Calculated properties

optB86b-vdW run on Sc2CoRu2Ir (space group No. 12) (remark: doubtful: it includes the strain energy of another functional's geometry) finished: ΔH_mix relative to Sc2Ru3Ir (R-3m) and Sc2Co3Ir (R-3m) = -3.468 meV per atom
HISS run on scheelite calcium tungstate, shear strain of +1.12% between the [110] and [001] directions finished: calculated direct gap Eg,dir = 6.707 eV, total energy per atom referenced to zero strain = 0.169 meV per atom, τ_shear = 0.373 GPa
LDA run on Cd2Si2P3Sb (space group C2) finished: harmonic average of the effective mass of holes over crystal directions = 0.183 m₀
r2SCAN run on NiAu2Zn3 (space group P4/mmm) finished: mean density of states in a window of roughly ±0.2 eV centred on EF = 0.335 states/eV per atom, free-carrier plasma energy in the c direction = 6.820 eV, direction-averaged ρλ = 9.018 10⁻¹⁶ Ω m², ρλ perpendicular to the c-axis = 8.132 10⁻¹⁶ Ω m², ρλ product along [001] = 11.53 10⁻¹⁶ Ω m²
PET-OMAD-S (machine-learned potential) run on Ti2Al3 (space group Fdd2) (remark: without LO-TO splitting) finished: highest optical phonon frequency at Γ = 404 cm⁻¹
MS2 run on Cu2SiSe3 (space group No. 44) finished: mean density of states in a window of roughly ±0.2 eV centred on EF = 0.067 states/eV per atom
r2SCAN run on Ba2YS3 (space group No. 164) finished: V/N = 28 Å³/atom
PBEsol run on Hf2NbCN (space group No. 160) finished: electrical resistivity at 300 K = 53 μΩ·cm